Computed values

Ru(0001), with a quarter layer of O in hcp hollows (2×2), surface Ru atom (bonded to 9 Ru, and to C of the adsorbate; 1.2 Å below the adsorbate-free surface's top heavy atom) beside intact adsorbed HfCp2Me2, coverage 0.99 per nm² by RPBE ΔSCF on r²SCAN+rVV10 geometries (remark: its lab check passed, but had no case like this; at best metastable, as a reacted form is lower) → binding energy Eb of the ruthenium 3d5/2 level with respect to the Fermi energy after calibration to one experimental line 279.70 eV, Ru 3d5/2 binding energy shift relative to the substrate peak -0.29 eV